{"formula": "SrSi", "sg": "Cmcm", "case": "(100) surface, 7.1 Å film", "xc": "PBE+D4", "N(E) within ~0.2 eV of EF [states/eV per atom]": 0.755}
{"formula": "Ba2BiPbO6", "sg": "C2/m, #12", "xc": "MACE-MPA-0 (machine-learned potential)", "bulk modulus B [GPa]": 98}
{"formula": "GaS", "sg": "R3m, #160", "case": "nanosheet, 4 ML", "xc": "HSE06@PBE", "electron affinity [eV]": 3.70}
{"formula": "wurtzite ZnS", "sg": "P63mc", "case": "(10-10) surface, 13.3 Å film", "xc": "PBE+D3", "VBM depth below vacuum [eV]": 6.05, "measured": "ZnS (phase not stated): ionisation energy 7.5 eV"}
{"formula": "BAlN2 (11-20)", "sg": "P3m1, #156", "case": "5.7-Å-thick slab", "xc": "PBE+D4", "electron affinity [eV]": 2.74}
{"formula": "CaPbMo2O8", "sg": "I-4, #82", "case": "neutral calcium-on-molybdenum antisite (CaMo) (site 2 of 2), relative to the pure elements, supercell of 24 atoms", "xc": "DFT-r2SCAN", "formation enthalpy [eV]": 4.68}
{"formula": "PTaC2", "sg": "P3m1, #156", "case": "nanosheet, 2 ML", "xc": "PBE+D3(BJ)", "calculated energy gap [eV]": 0.00}
{"formula": "RuCoAl2 (110)", "sg": "P4/mmm, #123", "case": "6.2-Å-thick slab", "xc": "DFT-r2SCAN", "N(E) within ~0.2 eV of EF [states/eV per atom]": 0.692, "spin polarization near EF [%]": -42.81, "max. atomic spin moment ms [Bohr magnetons]": 1.076}
{"formula": "hexagonal GeO2 (0001)", "case": "7.6-Å-thick slab", "xc": "HSE06@PBE", "calculated lowest direct bandgap [eV]": 4.470, "measured": "bulk GeO2 (hexagonal, quartz type, P3121): band gap 6.6 eV"}
{"formula": "Hf4PtCd (100)", "sg": "C2/m, #12", "case": "5.6-Å-thick slab", "xc": "DFT-PBEsol", "surface energy [J/m2]": 2.74}
{"formula": "Sc2In2AlN5", "sg": "C2/m", "case": "(100) surface, 18.3 Å film", "xc": "DFT-PBEsol", "surface energy [J/m2]": 2.64}
{"formula": "MoSn2S6", "sg": "C2/m, #12", "case": "nanosheet, 2 ML", "xc": "vdW-DF", "N(E) within ~0.2 eV of EF [states/eV per atom]": 0.279, "max. atomic spin moment ms [Bohr magnetons]": 0.001}
{"formula": "Sn3Ag4In5", "sg": "Cm", "xc": "SCAN", "calculated energy gap [eV]": 0.00}
{"formula": "Sn3Si5Ge4", "sg": "P31m, #157", "xc": "DFT-r2SCAN", "average volume per atom [Å^3/atom]": 24.4}
{"formula": "hcp Re", "sg": "P63/mmc", "case": "(11-20) surface, 6.9 Å film", "xc": "DFT-PBE", "N(E) within ~0.2 eV of EF [states/eV per atom]": 0.994}
{"formula": "GeSiO4", "sg": "C2221", "case": "(110) surface, 15.0 Å film", "xc": "vdW-DF-cx", "remark": "doubtful: it includes the strain energy of another functional's geometry", "surface energy [J/m2]": 1.18}